AMSET without the carriers' screening of phonons (r2SCAN's bands fitted to HSE06's, with spin-orbit coupling) run on Cu2ZnSnS4 (#31) finished: mobility with 10¹⁹ holes per cm³ at 300 K by AMSET = 29 cm²/(V s)
AMSET without the carriers' screening of phonons (r2SCAN's bands fitted to HSE06's, with spin-orbit coupling) run on NaZn2GaTe4 (I-42m) finished: mobility with 10¹⁹ holes per cm³ at 300 K by AMSET = 24 cm²/(V s)